DFT results

zinc-blende aluminum phosphide [F-43m], +4.5% shear, axes [110] and [001]; r²SCAN; lowest zone-center optical phonon frequency (negative if imaginary) 432.0 cm^-1; ⟨ε_∞⟩ 7.353; mean long-wavelength refractive index 2.712; vs experiment: unstrained AlP (F-43m): refractive index = 2.97 (at the band gap energy); unstrained AlP (cubic, F-43m): electronic permittivity = 7.4
half-Heusler ErPdBi; PET-OMat-S (machine-learned potential); lowest zone-center optical phonon frequency (negative if imaginary) 112.0 cm^-1